{"compound": "intermetallic SrAl2", "space_group": "P4/nmm, tetragonal", "method": "LDA", "density of states within about 0.2 eV of the Fermi level [states/eV per atom]": 0.292}
{"compound": "CoAlGe", "space_group": "P4/nmm", "method": "WC", "density of states within about 0.2 eV of the Fermi level [states/eV per atom]": 0.438, "spin polarisation near the Fermi level [%]": 26.37, "largest spin moment on one atom [μB]": 0.446}
{"compound": "intermetallic TaW5Ti2", "space_group": "I4/mmm, tetragonal", "method": "LDA", "density of states within about 0.2 eV of the Fermi level [states/eV per atom]": 1.056}
{"compound": "Hf2WIn", "space_group": "P4/mmm", "method": "SCAN+rVV10", "density of states within about 0.2 eV of the Fermi level [states/eV per atom]": 0.473, "mean Fermi velocity [10⁵ m/s]": 4.841}
{"compound": "Ir2Ru", "space_group": "Immm", "method": "HISS+SOC", "density of states within about 0.2 eV of the Fermi level [states/eV per atom]": 0.640, "mean Fermi velocity [10⁵ m/s]": 6.681}
{"compound": "CuAl2-type Ta2Ni", "system": "+3% isotropic strain within the (001) plane", "method": "AM05", "density of states within about 0.2 eV of the Fermi level [states/eV per atom]": 0.967, "energy relative to the unstrained cell [meV/atom]": 34.36, "mean in-plane stress, positive in tension [GPa]": 11.70}
{"compound": "LaAuSi (lanthanum gold silicide)", "space_group": "Pmmm, orthorhombic", "method": "r²SCAN", "density of states within about 0.2 eV of the Fermi level [states/eV per atom]": 0.427, "Drude plasma energy (mean over directions) [eV]": 3.347, "resistivity times mean free path, ρλ (mean over directions) [10⁻¹⁶ Ω m²]": 23.62}
{"compound": "intermetallic TiV4W", "space_group": "F-43m, cubic", "system": "+1% isotropic strain within the (001) plane", "method": "HSEsol", "remark": "doubtful: the cells may differ in a second way, such as a distortion that only some of them made, so their differences needn't come from the stated change", "density of states within about 0.2 eV of the Fermi level [states/eV per atom]": 0.735, "energy relative to the unstrained cell [meV/atom]": -4.062, "mean in-plane stress, positive in tension [GPa]": 0.161}
{"compound": "LaPtGe2Si", "space_group": "I4mm, tetragonal", "method": "optB88-vdW", "density of states within about 0.2 eV of the Fermi level [states/eV per atom]": 0.283}
{"compound": "TeS3", "space_group": "R-3c, rhombohedral", "method": "HSE06", "density of states within about 0.2 eV of the Fermi level [states/eV per atom]": 0.348}
{"compound": "ordered SnCdS0.5TeSe0.5", "space_group": "Pm, monoclinic", "method": "r²SCAN", "density of states within about 0.2 eV of the Fermi level [states/eV per atom]": 0.150}
{"compound": "Y2LuInO", "space_group": "P4/mmm", "method": "r2SCAN+D3(BJ)-ATM", "density of states within about 0.2 eV of the Fermi level [states/eV per atom]": 0.607}
{"compound": "Ru3Ga", "space_group": "I4/mmm", "system": "on the lattice of Mn3Ga", "method": "r²SCAN", "density of states within about 0.2 eV of the Fermi level [states/eV per atom]": 1.343, "mean Fermi velocity [10⁵ m/s]": 3.103}
{"compound": "intermetallic V4Ni", "space_group": "C2/m, monoclinic", "method": "PBEsol", "density of states within about 0.2 eV of the Fermi level [states/eV per atom]": 1.117}
{"compound": "MoGeO2", "space_group": "R-3m, rhombohedral", "method": "r²SCAN", "remark": "doubtful", "density of states within about 0.2 eV of the Fermi level [states/eV per atom]": 0.327}
{"compound": "intermetallic Ti2RhPtZn2", "space_group": "P-6m2, hexagonal", "method": "PBEsol", "density of states within about 0.2 eV of the Fermi level [states/eV per atom]": 0.849, "shear modulus (Hill average) [GPa]": 51.23, "Young's modulus (Hill average) [GPa]": 140.2, "elastic constant C11 [GPa]": 291.3, "elastic constant C12 [GPa]": 172.7, "elastic constant C13 [GPa]": 95.79}